First-principles data

When tetragonal Cu9Al2Ge [No. 123] is calculated with r²SCAN, the bare intraband plasma frequency ħω_p is 7.64 eV, the smallest principal Drude plasma energy ħω_p is 7.34 eV, the energy of the lowest-lying plasmon is 16.89 eV, the plasmonic quality factor −ε_1/ε_2 at 633 nm is 1.7, the solar absorptivity of the opaque material is 24 % and the daylight transmittance of a 10 nm film is 41 %.
We ran r²SCAN on Zr2NiCu3Si4 [P-4m2] and found that its bare intraband plasma frequency ħω_p is 4.44 eV, its energy of the lowest-lying plasmon is 18.25 eV, its solar absorptivity of the opaque material is 45 %, its daylight transmittance of a 10 nm film is 22 %, its spectral width of the indefinite-permittivity range is 0.00 eV and its average imaginary part of the interband relative permittivity (800–2500 nm) is 24.
We ran r²SCAN on tetragonal CrRuZn [No. 107] and found that its bare intraband plasma frequency ħω_p is 2.42 eV, its smallest principal Drude plasma energy ħω_p is 0.82 eV, its energy of the lowest-lying plasmon is 14.15 eV, its solar absorptivity of the opaque material is 42 %, its daylight transmittance of a 10 nm film is 13 % and its spectral width of the indefinite-permittivity range is 0.00 eV.
We ran r²SCAN on monoclinic SrPd4Ge [No. 12] and found that its bare intraband plasma frequency ħω_p is 3.28 eV, its smallest principal Drude plasma energy ħω_p is 2.90 eV, its plasmonic quality factor −ε_1/ε_2 at 633 nm is 0.29, its solar absorptivity of the opaque material is 41 %, its daylight transmittance of a 10 nm film is 33 % and its spectral width of the indefinite-permittivity range is 0.00 eV.
We ran r²SCAN on orthorhombic LaMg4Ag2 [No. 65] and found that its bare intraband plasma frequency ħω_p is 5.53 eV, its smallest principal Drude plasma energy ħω_p is 4.68 eV, its energy of the lowest-lying plasmon is 10.40 eV, its plasmonic quality factor −ε_1/ε_2 at 633 nm is 1.1, its solar absorptivity of the opaque material is 26 % and its daylight transmittance of a 10 nm film is 34 %.
We ran r²SCAN on orthorhombic Sr3CaMg3 [No. 65] and found that its bare intraband plasma frequency ħω_p is 3.48 eV, its energy of the lowest-lying plasmon is 8.76 eV, its plasmonic quality factor −ε_1/ε_2 at 633 nm is 1.1, its solar absorptivity of the opaque material is 32 %, its daylight transmittance of a 10 nm film is 53 % and its spectral width of the indefinite-permittivity range is 0.00 eV.
We ran r²SCAN on La2Ir3ZnSn4 [P-4m2] and found that its bare intraband plasma frequency ħω_p is 3.83 eV, its smallest principal Drude plasma energy ħω_p is 2.08 eV, its energy of the lowest-lying plasmon is 14.31 eV, its plasmonic quality factor −ε_1/ε_2 at 633 nm is 0.09, its solar absorptivity of the opaque material is 44 % and its daylight transmittance of a 10 nm film is 34 %.
We ran r²SCAN on tetragonal ScMg4Ga5 [No. 123] and found that its bare intraband plasma frequency ħω_p is 6.98 eV, its smallest principal Drude plasma energy ħω_p is 6.02 eV, its energy of the lowest-lying plasmon is 13.57 eV, its plasmonic quality factor −ε_1/ε_2 at 633 nm is 1.2, its solar absorptivity of the opaque material is 21 % and its daylight transmittance of a 10 nm film is 22 %.